1L-MoSi2N4/1L-Sb2Te2Se by HSE06 with r²SCAN's spin-orbit shift → calculated band gap of the bottom layer 0.762 eV, calculated band gap of the top layer 2.40 eV